Computed values

SG4 predicts that a neutral carbon interstitial defect in Pd5Au (C2/m) (36-atom host supercell) has a DOS within ~0.4 eV of EF of 1.406 states/eV per atom.
r2SCAN+D3(BJ)-ATM gives a neutral C interstitial in Ca2Zn3GaGe4 (P-4m2) (30-atom cell) a DOS within ~0.4 eV of EF of 0.209 states/eV per atom.
DFT-LDA gives Th3P4-type La3Se4 a DOS within ~0.4 eV of EF of 0.577 states/eV per atom.
GGA-PBEsol gives niobium incorporated on the scandium sublattice (9-fold site) in Sc5Si2Sb (Fmmm) (1 out of 20) a DOS within ~0.4 eV of EF of 1.181 states/eV per atom.